We ran HSE06 hybrid DFT on BaLa3Pd intermetallic [Pm-3m, no. 221] (remark: doubtful: it includes the strain energy of another functional's geometry) and found that its energy of formation is -0.21 eV per atom. When Ti2PdAgAl2 [P-6m2] is calculated with DFT (PBEsol), the energy of formation is -0.44 eV per atom. We ran r2SCAN meta-GGA on Zr2Co2BiSb [P-4m2] (2 + 2 superlattice) and found that its energy of formation is -0.60 eV per atom. We ran PET-MAD-S 1.6 (machine-learned potential) on Pb2MgS2Se [I4/mmm, no. 139] and found that its energy of formation is -0.94 eV per atom. We ran r2SCAN meta-GGA on the strontium yttrium copper selenide SrYCuSe3 [Cmcm, no. 63] and found that its energy of formation is -1.81 eV per atom. We ran SCAN on MgCuAl intermetallic [I4mm, no. 107] and found that its energy of formation is -0.16 eV per atom. We ran HSE06 hybrid DFT on LaNiSn intermetallic [P63/mmc, no. 194] and found that its energy of formation is -0.62 eV per atom. We ran DFT-LDA on InGaAl2AsPSb2 [P1] (remark: doubtful: it includes the strain energy of another functional's geometry) and found that its energy of formation is -0.21 eV per atom. We ran optB86b-vdW on ReSn4 intermetallic [I4/mmm, no. 139] (remark: doubtful: it includes the strain energy of another functional's geometry) and found that its energy of formation is 0.22 eV per atom. We ran MACE-MPA-0 (machine-learned potential) on ZnB2GeO6 [R-3] and found that its energy of formation is -2.12 eV per atom. We ran OFR2 on Sc4CNO2 [I4/mmm, no. 139] (remark: doubtful: it includes the strain energy of another functional's geometry) and found that its energy of formation is -2.40 eV per atom. In the lab, KSO4 (P-1) shows a formation enthalpy of -1918 kJ/mol for K2S2O8, or -1.657 eV/atom (triclinic, 298 K). When KSO4 [P-1, no. 2] is calculated with r2SCAN meta-GGA, the energy of formation is -1.59 eV per atom. When Zr2TiSe4S2 [C2/m, no. 12] is calculated with rev-vdW-DF2 (remark: doubtful: it includes the strain energy of another functional's geometry), the energy of formation is -1.42 eV per atom. As measured, Pd4S (P-421c) has a formation enthalpy of -16.5 kcal/mol (298 K). We ran DFT (PBEsol) on the palladium sulfide Pd4S [P-421c, no. 114] and found that its energy of formation is -0.24 eV per atom. When Li3TaO4 [C2/m] is calculated with HSE06 hybrid DFT, the energy of formation is -2.52 eV per atom. Experiment gives PdSi (Pnma) a formation enthalpy of -57.7 kJ/mol (298 K). When PdSi [P4/nmm] is calculated with SCAN (remark: doubtful: it includes the strain energy of another functional's geometry), the energy of formation is -0.53 eV per atom. When Sr2AlAsO6 [Fm-3m] is calculated with RPA@r2SCAN (remark: doubtful: it includes the strain energy of another functional's geometry), the energy of formation is -2.79 eV per atom. We ran r2SCAN+D3(BJ) on the lanthanum thallium oxide LaTlO3 [P63/mmc, no. 194] and found that its energy of formation is -2.30 eV per atom. We ran r2SCAN meta-GGA on K2GeH6 [P-3m1, no. 164] and found that its energy of formation is -0.07 eV per atom. We ran DFT (PBEsol) on the sodium silver bromide Na2Ag3Br5 [C2/m, no. 12] and found that its energy of formation is -0.89 eV per atom. When ordered Ba0.75Sr0.25 [Fm-3m, no. 225] is calculated with rMS-RPBEl, the energy of formation is 0.01 eV per atom. When ScHfRuPt intermetallic [F-43m, no. 216] is calculated with r2SCAN+rVV10, the energy of formation is -0.95 eV per atom. When Ba2Ag2AsBi [P-6m2, no. 187] is calculated with r2SCAN+SOC, the energy of formation is -0.83 eV per atom. When In5NP3As [R3m, no. 160] is calculated with MS0 (remark: doubtful: it includes the strain energy of another functional's geometry), the energy of formation is -0.07 eV per atom. When Ca2LaSe3 [Immm] is calculated with PET-OMAD-S (machine-learned potential), the energy of formation is -1.96 eV per atom. We ran WC on the calcium nickel aluminum silicide Ca3NiAl3Si2 [P-62m, no. 189] (remark: doubtful: it includes the strain energy of another functional's geometry) and found that its energy of formation is -0.48 eV per atom. In the lab, SeO2 (P42/mbc) shows a formation enthalpy of -225.4 kJ/mol, or -0.7787 eV/atom (298 K). We ran r2SCAN+rVV10 on SeO2 [P212121, no. 19] and found that its energy of formation is -0.73 eV per atom. When Ru2RhAg intermetallic [Pmmm, no. 47] is calculated with DFT (PBEsol), the energy of formation is 0.40 eV per atom. When ordered Mo0.75W0.25Se3 [R-3, no. 148] is calculated with HSE06 hybrid DFT, the energy of formation is -0.21 eV per atom. When BaCaH2N2 [I41md, no. 109] is calculated with PBEsol+D3, the energy of formation is -0.97 eV per atom. We ran HSE06 hybrid DFT on the yttrium tin selenide Y2SnSe4 [C2/m, no. 12] and found that its energy of formation is -1.62 eV per atom. We ran r2SCAN meta-GGA on Cu2ZnIn2Se2S3 [Cm, no. 8] and found that its energy of formation is -0.67 eV per atom.